Crystal & Symmetry & Method & Result \\
\hline
orthorhombic Cd$_2$TcO$_4$ & Pbam & r2SCAN & D$_{calc}$ 7.45 g cm⁻³; formation energy ΔE$_{cp}$ relative to the most competing phases 4 meV/atom; crystal binding energy relative to isolated atoms 4.26 eV/atom \\
monoclinic Fe$_3$VO$_6$ & C2/m & r²SCAN+U & enthalpy of formation -1.87 eV/atom \\
CaBi2S3Br2 & R-3m & r²SCAN+rVV10 & average volume per atom 28.3 Å³/atom \\
Ni3Fe2TiO8 & P4332 & r²SCAN+U & average volume per atom 10.4 Å³/atom \\
monoclinic LiEu$_2$IrO$_6$ & P2$_1$/c & PBE & D$_{calc}$ 8.21 g cm⁻³; formation energy ΔE$_{cp}$ relative to the most competing phases -40 meV/atom; crystal binding energy relative to isolated atoms 5.23 eV/atom; N(E$_F$) 1.25 per eV per atom \\
orthorhombic MoO(OH) & Cmc2$_1$ & r²SCAN+U & net magnetization 0.00 μB per atom \\
monoclinic KTaO$_2$(TeO$_3$) & P2$_1$/m & r2SCAN & average volume per atom 16.6 Å³/atom \\
monoclinic AgBi$_2$VO$_6$ & Cc & r2SCAN & net magnetization 0.00 μB per atom \\